Simulation summary

SrIrAl4Si2 (P4/mmm) | r2SCAN | theoretical fundamental gap including spin–orbit effects: 0.00 eV